DFT results

a-HfO2 (6.7 OH/nm²), reaction MoOCl4 → MoOCl4* (in which the surface's O-H bond parts), supercell area 1.19 nm², p_gas = 10 Pa; transition-state theory on HSE06-D3(BJ)//r2SCAN+rVV10 (remark: r2SCAN+rVV10 missed its lab check on sticking probabilities; a structure isn't fully relaxed; includes a rearrangement of the surface; its electronic state is in doubt; one patch of a glass that a learned potential made; other bonds change too; with estimated vibrations); log k (base 10, k in s⁻¹) for the surface reaction from the adsorbed state at 250 °C: -7.1